First-principles data

Crystal	Symmetry	System	lab value	Method	Remark	Result
cubic BaZrO3	Pm-3m	-	band gap 5.3 eV (cubic perovskite)	DFT-LDA	-	calculated largest energy gap near the Fermi level 3.102 eV; calculated occupied-unoccupied gap 3.102 eV
orthorhombic GaAu2Mn	Pmmm, no. 47	neutral gold monovacancy (site 2 of 2), 32 atoms/cell	-	DFT (r2SCAN)	-	D(E) averaged from about 0.4 eV below to about 0.4 eV above EF 0.362 states/eV per atom; net magnetic moment of the simulation cell (spin only) 0.041 μB; maximum local spin moment 4.278 μB
CaMgPO4F	C2/c	neutral Mg vacancy, 48-atom cell, from the pure elements	-	DFT (r2SCAN)	-	formation energy 10.82 eV
tetragonal Cd2SrGe2	I4/mmm, no. 139	antimony incorporated on the germanium sublattice, 1 of 10 replaced	-	hybrid DFT (HSE06)	-	D(E) averaged from about 0.4 eV below to about 0.4 eV above EF 0.318 states/eV per atom
rhombohedral AlCuF6	R-3, no. 148	(11-20) slab, 9.7 Å thick	-	LDA+U	doubtful: it includes the strain energy of another functional's geometry	surface energy per unit area 1.13 J m⁻²
orthorhombic Ga3Zn4CuLa2	C222, no. 21	-	-	HSE03	-	D(E) averaged from about 0.4 eV below to about 0.4 eV above EF 0.402 states/eV per atom
tetragonal Ni7HfAs2	I4/mmm, no. 139	-	-	DFT-LDA	-	D(E) averaged from about 0.2 eV below to about 0.2 eV above EF 0.525 states/eV per atom
trigonal Ga3PAs2	P3m1, no. 156	neutral arsenic monovacancy (site 1 of 4), 36 atoms/cell	-	DFT (r2SCAN)	-	calculated occupied-unoccupied gap 0.000 eV
hexagonal AgPdZr	P63/mmc, no. 194	(11-20) slab, 7.1 Å thick	-	DFT (PBEsol)	doubtful	D(E) averaged from about 0.2 eV below to about 0.2 eV above EF 0.910 states/eV per atom
rhombohedral PdSrF6	R-3m, no. 166	(11-20) slab, 3.6 Å thick	-	PBEsol+DMFT	-	long-time d-shell moment in the paramagnet (maximum over sites) 0.000 μB; maximum equal-time d-shell moment 0.999 μB
tetragonal TaBa2O4	I4/mmm, no. 139	neutral tantalum monovacancy, 35-atom cell, μi = μi(pure element)	-	DFT (r2SCAN)	doubtful: it includes the strain energy of another functional's geometry	formation energy -0.62 eV
Y2Sc2CSb2	I4/mmm	(100) surface, 4.4 Å film	-	DFT (r2SCAN)	-	vacuum work function 3.24 eV
CaZn3Ga	I4mm	(100) surface, 8.3 Å film	-	WC	-	D(E) averaged from about 0.2 eV below to about 0.2 eV above EF 0.398 states/eV per atom
trigonal Zn2Ag2CaBa	P-3m1, no. 164	(11-20) slab, 4.7 Å thick	-	hybrid DFT (HSE06)	doubtful: it includes the strain energy of another functional's geometry	surface energy per unit area 0.69 J m⁻²
tetragonal Ga4Co5Ge	P4/mmm, no. 123	-	-	DFT (PBEsol)	-	volume 11.6 Å^3/atom
orthorhombic Cu2SiS3	Cmc21, no. 36	(110) slab, 16.3 Å thick	-	PET-OMAD-S (machine-learned potential)	-	surface energy per unit area 0.39 J m⁻²